Simulation summary

Calculations on CsAg2IBrCl in Amm2 (1 + 1 superlattice) with DFT-PBEsol yield a hole eff. mass (directional harmonic avg.) of 1.012 m_0.